PBE gives a neutral Ge-on-Si antisite defect (site 1 of 4) in trigonal GeSi [P3m1] (32-atom cell, Ge-rich) (remark: doubtful: it includes the strain energy of another functional's geometry) a defect formation enthalpy ΔH_f of 0.2 eV.
r2SCAN gives a neutral Zn-on-Cu antisite defect in trigonal copper zinc sulfide (CuZnS₂) [P3m1] (under +2% of biaxial strain in the (0001) plane, 36-atom cell, from the pure elements) a defect formation enthalpy ΔH_f of -1.4 eV.
PBE predicts that trigonal CHf₃N₂(101̄0) [P3̄m1] (5.6 Å film) has a surface energy per unit area of 2.7 J m-2.
PBEsol gives the (10-10) surface of CoCu [P63/mmc] (6.4 Å film) (remark: doubtful: the average over energy may be far from the value at the Fermi level itself, and can even change the other way) a mean density of states in a window of roughly ±0.2 eV centred on E_F of 0.966 states/eV per atom and a spin polarisation near the Fermi level of -66.17 %.
PBEsol gives a neutral As-on-Ga antisite defect (site 2 of 2) in rhombohedral gallium aluminum arsenide (GaAlAs₂) [R3m] (32-atom cell) a calculated ε(lowest unoccupied) − ε(highest occupied) of 0.000 eV.
PBE predicts that a freestanding sheet of orthorhombic tantalum selenide (Ta₂Se₅) [Pmmn] (2 layers) has a calculated smallest valence-to-conduction band gap at the same k-point of 0.774 eV.
HSE06 predicts that Hg substituting for Sc in YScAl2O6 [R3] (1 in 4) has a calculated largest E_g near the Fermi energy of 4.639 eV, a calculated ε(lowest unoccupied) − ε(highest occupied) of 0.000 eV, a net spin magnetic moment per cell of 1 Bohr magnetons and a maximum local spin moment of 0.158 Bohr magnetons.
PBEsol+D3(BJ) predicts that the (111) surface of Cu [Fm-3m] (10.3 Å film) has a mean density of states in a window of roughly ±0.2 eV centred on E_F of 0.315 states/eV per atom.
PBE gives monoclinic As₂Ga₃InN₂ [Pm] a calculated energy band gap of 0.0 eV.
vdW-DF-C09 predicts that C substituting for N (site 5 of 8) in GeSi2N4 [Pm] (1 in 16) has a net spin magnetic moment per cell of 1 Bohr magnetons and a maximum local spin moment of 0.701 Bohr magnetons.
PBEsol predicts that Sn3PbSe4 [Pm-3m] has a highest Gamma-point phonon wavenumber of the calculated cell of 107.3 cm^-1 and an enthalpy of mixing ΔH_mix from the Fm3̄m end members SnSe and PbSe of 4.233 meV/atom.
PBEsol gives a P dopant on a S site in β-sodium disulfide [P6₃/mmc] (under +1% of biaxial strain in the (0001) plane, 1 in 16) a unit-cell edge length a of 4.500 Å, a unit-cell edge length c of 10.02 Å, a mean shortest interatomic distance from the doping site of 2.147 Å and a ΔV_atom/V_atom of 0.233 %.
SCAN predicts that the (100) surface of orthorhombic indium gallium aluminum phosphide (InGa₂Al₂P₅) [Imm2] (3.9 Å film) (remark: doubtful: it includes the strain energy of another functional's geometry) has a surface energy per unit area of 0.7 J m-2.
PBE+D3 gives a sheet of Sb4Se3S3 [Pmn21] (2 layers) an electron affinity (EA) of 4.2 eV.
r2SCAN gives a (001) surface slab of tantalum monoboride (about 8 Å thick) an E_vac − E_F of 3.6 eV.
PBEsol predicts that the (100) surface of monoclinic ruthenium nickel germanide (RuNiGe₂) [P2₁] (4.7 Å film) has an E_vac − E_F of 4.5 eV.
PBEsol+U gives orthorhombic hafnium titanate(100) [Pmn2₁] (5.8 Å film) an electron affinity (EA) of 3.1 eV.
r2SCAN+SOC gives an Au dopant on a Hg site in tetragonal magnesium mercury sulfide (MgHgS₂) [P4̄m2] (1 in 8) (remark: doubtful: it includes the strain energy of another functional's geometry) a ΔE_sub of 1.7 eV.
PET-OMAD-S (machine-learned potential) gives rhombohedral S₃SiSn [R3c] a formation enthalpy of -0.4 eV/atom.
LDA predicts that trigonal Ge₂InScTe₅ [P3m1] has an elastic stiffness constant C44 of 14.02 GPa.
PBEsol predicts that vacancy-ordered double perovskite cesium tin(IV) bromide(111) (18.7 Å film) has a mean NN distance of 2.877 Å, a distance between the top and bottom atomic planes of the slab of 15.52 Å and a separation of the closest pair of atoms of 2.613 Å.
PBEsol gives the (100) surface of BiSi2NbO8 [I-4m2] (3.4 Å film) an electron affinity (EA) of 5.3 eV.
PET-OMat-S (machine-learned potential) gives TaNbN2 [P-6m2] a formation enthalpy of -1.1 eV/atom.
PBEsol predicts that monoclinic Ge₂O₆Ti(001) [C2] (5.8 Å film) has a calculated smallest valence-to-conduction band gap at the same k-point of 2.383 eV.
PBEsol predicts that Li2Nb2N3F3 [C2] has a volume of 12 Å3/atom.
revPBE predicts that a Sb dopant on a W site in orthorhombic tungsten molybdenum nitride (WMoN₂) [Pmm2] (25% Sb) has a mean density of states in a window of roughly ±0.4 eV centred on E_F of 0.454 states/eV per atom.
r2SCAN gives hexagonal Na3P [P63/mmc] a calculated energy band gap of 1.0 eV.
PBEsol gives monoclinic AlGaMg₂O₈Sc₂ [Pm] a Ga–neighbour distance averaged over the 5 closest atoms of 1.926 Å and an Al–neighbour distance averaged over the 5 closest atoms of 1.864 Å.
LDA predicts that NaCl-type hafnium monocarbide(110) (14.5 Å film) has a calculated energy band gap of 0.0 eV.
HSE06 gives triclinic AlAs₃In₅P₂Sb [P1] a calculated energy band gap of 0.8 eV.
PBE+D3 predicts that rhombohedral intermetallic ZnAl(112̄0) [R3̄m] (7.2 Å film) has an E_vac − E_F of 3.9 eV.
PBEsol gives Au substituting for Pt in PtO [P42/mmc] (1 in 16) (remark: doubtful: it includes the strain energy of another functional's geometry) a ΔE_sub of 0.5 eV.